Computed values

harmonic transition-state theory on RPBE//rev-vdW-DF2 run on reaction Ir(EtCp)(chd)* → Ir(cyclo[CH2CHCHCHCHCH])(EtCp)* + H* on Ir(211), chd: 1,3-cyclohexadiene (remark: an adsorbate's ring lies on the surface, and has nearly left its metal; DFT didn't follow the whole path) finished: log₁₀ of the forward rate constant k_f (s⁻¹) at 200 °C = 11.5, log₁₀ of the forward rate constant k_f (s⁻¹) at 300 °C = 11.7, log₁₀ of the forward rate constant k_f (s⁻¹) at 400 °C = 11.8, log10 of the backward rate constant in site⁻¹ s⁻¹ at 300 °C and unit coverages = 0.3
B3LYP-D4/C-PCM run on HfF₃-OSi(OH)₃ (cluster model of hafnium silicate) undergoing acid hydrolysis of its Hf-O bond by H₃O⁺ in water, 3 further explicit waters, etchant at 1 mol/L, hydrolysis (remark: this method missed its lab check; B3LYP-D4 and ωB97M-V disagree, so the saddle may be misplaced; the metal has fewer neighbors than in many solids, so may react far more easily than its film; the metal may hold too few waters; ωB97M-V's barriers on metals are below measured ones; forms with a further bridge, which can be much lower, were left out) finished: G(top) − G(bottom) at 25 °C for the two points that set the ωB97M-V barrier = 47.5 kJ mol⁻¹
r2SCAN on r2SCAN+rVV10 geometries run on amorphous GeSe network, reaction Ge-Ge + H2S → Ge-SH + H-Ge of one molecule with one Ge-Ge bond, at one 2.5 Å bond picked for a low product and as typical, with the attacked Ge bonded to 3 Se and 1 Ge, and the leaving Ge to 4 Ge at angles of 82°, 107° and 112° to the bond (remark: the same calculation in r2SCAN+rVV10 missed its lab check on reaction energies; a learned potential made the glass) finished: Δ_rE relative to the infinitely separated molecule and glass, negative if exoergic = 0.73 eV
r2SCAN with a full core hole run on a-InGaZnO (In:Ga:Zn = 2:2:1), O atom (of a hydroxyl; neighbours In at 2.09 Å (which has 5 O), In at 2.28 Å (6 O); H at 0.977 Å; 0.98 Å from the defect) at interstitial H (charge +1; as a hydroxyl; nearest metals In at 2.4 Å, In at 2.6 Å, Ga at 2.7 Å, In at 3.1 Å and In at 3.3 Å), 1 eV broadening, energy scale calibrated to ZnO's measured peak (remark: such values missed their lab check; a learned potential made the glass; includes a lasting rearrangement of the glass) finished: photon energy at which the O K-edge absorption cross section first reaches 0.25 Mb = 532.53 eV, intensity-weighted mean energy of the O K-edge absorption (528–548 eV) = 539.37 eV, O K-edge XAS peak position (1st of 3 peaks) = 534.9 eV, energy of the 2nd of 3 peaks in the O K-edge XANES = 538.4 eV, O K-edge absorption peak energy (3rd of 3 peaks) = 547.0 eV